Rb2NaCuCl6 [Fm-3m] by r2SCAN+rVV10 → separation of the two highest valence bands in the VBM spin channel 0.00 eV